[HSE] LaEuSe2 [R-3m]: calculated band gap = 0.0 eV
[r²SCAN] K3Tl3MnO8 [R-3m]: largest spin moment within a sphere = 2.61 μB
[r²SCAN+U] PbCu3TeO7 [Pnma]: mean Bader charge (Pb) = 1.45 e, mean Bader charge (Cu) = 1.22 e, mean Bader charge (Te) = 3.38 e, mean Bader charge (O) = -1.21 e
[r²SCAN] SrMg4Au2 [P42/mnm]: interband ε2 (0.5 eV) = 88, interband ε2 (0.75 eV) = 66, interband ε2 (1 eV) = 54, interband ε2 (1.25 eV) = 34, interband ε2 (1.5 eV) = 25, interband ε2 (2 eV) = 15
[r²SCAN] BaNpO2(PO4)·H2O [P21/c]: electron density of states mass = 17 m_e, effective density of conduction states at 300 K = 1.8e+21 per cm³, distance to the next conduction band of its spin = 0.00 eV, hole density of states mass = 23 m_e, effective density of valence states at 300 K = 2.8e+21 per cm³, distance to the next valence band of its spin = 0.00 eV
[r²SCAN] HfRhP [Pnma]: states at the Fermi level = 0.065 per eV per atom
[r²SCAN] Mn2HfS4 [P4122]: nearest neighbours (Mn–S) = 2.38 Å, nearest neighbours (Hf–S) = 2.49 Å
[r²SCAN] BaPt2In2 [C2/c]: states at the Fermi level per eV per atom of its element (Ba 5d) = 0.41, states at the Fermi level per eV per atom of its element (Pt 5d) = 0.28, states at the Fermi level per eV per atom of its element (In 5s) = 0.083, states at the Fermi level per eV per atom of its element (In 5p) = 0.51